Calculated properties

Im-3m Fe(111) on P-3m1 ZrTe2(0001); r2SCAN+rVV10; work of separation: 2.12 J m⁻²; shortest distance across the interface: 2.54 angstrom; interfacial contact potential: -1.18 eV
vertical SnSe₂/HfNBr heterostructure of monolayers; HSE06 with r2SCAN's spin-orbit shift; calculated energy gap of HfNBr: 2.972 eV; calculated energy gap of SnSe₂: 1.452 eV
tetragonal CuInSe₂(110) covered by cubic Y₂C₃(110); r2SCAN+rVV10; shortest distance across the interface: 1.96 angstrom; interface dipole: -1.49 eV
WSi₂ deposited on Si(001), with segregated O; r2SCAN; interface energy per unit area: 1.11 J m⁻²